* Si(110) with an on-top H monolayer (one per top Si) plus an additional 0.8 HCl per nm², recoil ejection of Cl from the surface, 1.25 nm² slab at 0 K, Cl launched at 5.128 eV along the outward normal from 0.85 Å below the top atom, 1 bond to substrate Si, single run: r2SCAN molecular dynamics maximum restoring force F_max on Cl 2.33 eV/Å, chlorine height increase Δh at peak force 0.69 Å, angle between the flight direction and the surface normal as the Cl comes clear 27 °, tangential kinetic energy of the chlorine atom as it breaks free of the surface 0.15 eV, substrate kinetic energy as the chlorine atom escapes from the surface 0.31 eV, largest substrate-atom displacement u_max at the instant the emitted Cl gets clear 0.34 Å